Simulation summary

Formula; Symmetry; System; Method; Result
monoclinic MnCo4Sn6; Cm; (10-1) facet; RPBE; RPBE ΔE_ads(*N) -0.35 eV
cubic Al31Si; Pm-3m; no spin; DFT-r2SCAN; ΔHf 0.0 eV per atom